compound & space group & case & functional & remark & result \\
\hline
gas-phase reaction MoOF4 + SiH(NH2)3 → MoH(O)F3 + SiF(NH2)3 & - & second reactant: a molecular model of a hydride on nitride; surface modeled: silicon nitride & transition-state theory with Eckart tunneling on ωB97M-V//ωB97X-D3(BJ) & not checked against measurements; another of the model's groups binds in the highest saddle, which may lie too low & base-10 logarithm of the limiting high-pressure rate constant k$_∞$ in cm³ molecule⁻¹ s⁻¹ at 100 °C -19.8; base-10 logarithm of the limiting high-pressure rate constant k$_∞$ in cm³ molecule⁻¹ s⁻¹ at 200 °C -19.1; base-10 logarithm of the limiting high-pressure rate constant k$_∞$ in cm³ molecule⁻¹ s⁻¹ at 300 °C -18.6; base-10 logarithm of the limiting high-pressure rate constant k$_∞$ in cm³ molecule⁻¹ s⁻¹ at 400 °C -18.3 \\
SiO$_2$-covered 4H-SiC(11$\bar{2}$0) & - & Si atom (bonded to 3 C at 1.86 to 1.99 Å; 1.8 Å from the defect's centre; 2.4 Å into the 4H-SiC from the interface) at a C vacancy (charge 0; 3.8 Å into the 4H-SiC from the interface) in a stack & HSE06 & one small model of the interface & q_Si (IAO, ground state) 0.75 e \\
amorphous In-Ga-Zn oxide (In:Ga:Zn = 1:2:1) & - & O atom (neighbours Ga at 1.85 Å (which has 4 O), Ga at 1.86 Å (4 O), Ga at 2.01 Å (6 O)), defect-free, quenched sample 3, 1 eV broadening, energy scale calibrated to ZnO's measured peak & LAK with a full core hole on r2SCAN geometries & such values missed their lab check; a learned potential made the glass & oxygen K-edge photoabsorption onset (defined by σ reaching 0.25 Mb) 532.23 eV; absorption-weighted mean photon energy ⟨E⟩ at the O K edge from 528 to 548 eV 538.86 eV; O K-edge XAS peak position (1st of 3 peaks) 535.6 eV; energy of the 2nd of 3 peaks in the O K-edge XANES 542.2 eV; O K-edge XAS peak energy E$_{peak}$ (3rd of 3) 543.9 eV \\
the gas-phase dissociative electron attachment e⁻ + InH2(NH2) → InH(NH2) + H⁻ & - & - & PBE0-D3(BJ)//ωB97X-D3(BJ) & not checked against measurements & thermodynamic threshold (T = 0 K) 2.35 eV \\
gas-phase dissociative electron attachment e⁻ + Al(acac)3 → Al(acac)2⁻ + acac & - & acac: acetylacetonato & PBE0-D3(BJ)//ωB97X-D3(BJ) & not checked against measurements; a ground state's spin is unsure & thermodynamic threshold (T = 0 K) 3.17 eV \\
vapor-phase conversion of SiH3N(CH3)2 and AlCl3 into SiH2ClN(CH3)2 and AlHCl2 by exchange of ligands & - & - & ωB97M-V//ωB97X-D3(BJ) & - & Eckart κ(T) for the highest transition state at T = 100 °C 1; Eckart κ(T) for the highest transition state at T = 200 °C 1; Eckart κ(T) for the highest transition state at T = 300 °C 1; Eckart κ(T) for the highest transition state at T = 400 °C 1 \\
diamond (C) & - & interstitial gallium diffusion, path: the lowest for long-range travel along one line, charge +1 & PBEsol & a rival form or path lies close; the same calculation in r2SCAN missed its lab check & minimum eigenvalue of ΔP$_{ij}$ = P$_{ij}$(saddle) − ⟨P$_{ij}$(ground state)⟩, averaged over orientations, P being the elastic dipole tensor (positive for expansion) -38.2 eV; ΔP$_2$ (ΔP$_1$ ≤ ΔP$_2$ ≤ ΔP$_3$), principal values of the saddle-point elastic dipole minus the orientation-averaged ground-state dipole, positive = expansive -8.7 eV; maximum eigenvalue of the elastic dipole difference P$_{saddle}$ − ⟨P$_{gs}$⟩, with ⟨ ⟩ the average over orientations (positive = expansive) 44.5 eV \\
α-quartz SiO$_2$ & P3$_2$21 & gold at an interstitial site, in the energetically most favorable arrangement on its migration route & HSE06 & a rival form or path lies close; not checked against measurements & lowest diagonal component of the elastic dipole tensor in its principal axes, for charge state -1 and a Fermi level at the valence band edge (positive if it swells the crystal) 7.2 eV; intermediate principal value of the elastic dipole tensor (positive = expansive) for charge state -1, Fermi level at the VBM 9.0 eV; P$_{max}$(q = -1, E$_F$ = E$_{VBM}$), largest eigenvalue of the elastic dipole tensor (positive = expansion) 11.1 eV \\
Si-doped rutile TiO$_2$ (1 Si replacing Ti in 8 formula units) & - & monodomain P1 film, (101) orientation, epitaxially clamped to SnO$_2$, axes of the rutile aristotype, constant-strain response at 0 K & LDA & the same calculation in r2SCAN+rVV10 missed its lab check; the cell is polar, so this may be a frozen ferroelectric's response; undoped rutile TiO2 comes out much too soft & minimum principal static relative permittivity 48.6; middle principal value of the diagonalised static permittivity tensor 68.4; largest principal static dielectric constant 121 \\
otherwise H-covered Ge(110) & - & band of the Ge-H stretch of GeH bonded to three Ge (2 modes per cell) at the reacting site before the step GeH3* → GeH* + H2(g) (at two bonded surface atoms (Ge-GeH3 and Ge-H)), 1.4 nm² cell & r2SCAN+rVV10 & not checked against measurements; this method's intensities are noisy on Si and Ge, and weak ones by twofold or more & infrared intensity per cell for polarization perpendicular to the surface 27 km/mol \\
θ-Al$_2$O$_3$ & C2/m & oxygen–aluminum divacancy, charge -2, spin 1/2, on the Al site with 4 O at a mean 1.77 Å and the O site with 3 Al at a mean 1.83 Å, about Cs symmetry, nucleus: O with 3 Al at 1.77 to 1.89 Å, 1.86 Å from the atom with the most spin, mean of 2 alike & HSE06 & - & isotropic ¹⁷O HFCC -18.1 MHz; anisotropic ¹⁷O hyperfine coupling constant b (A∥ = a + 2b) -2.16 MHz; nuclear quadrupole coupling constant of ¹⁷O 3.33 MHz; η 0.17; Voronoi spin population of the atom 0.018 electrons; integrated s spin density inside the atomic PAW sphere 0.002 electrons \\
vapor-phase conversion of Pt(CH3)2(CO)2 and AlCl3 into Pt(CH3)Cl(CO)2 and Al(CH3)Cl2 by exchange of ligands & - & - & ωB97X-D3(BJ) & - & entropy of activation at 298 K and 1 bar (singlet pathway, from separated reactants) -189.8 J/(mol K); zero-point vibrational energy contribution to the enthalpy of activation from separated reactants along the singlet path 1.9 kJ mol⁻¹ \\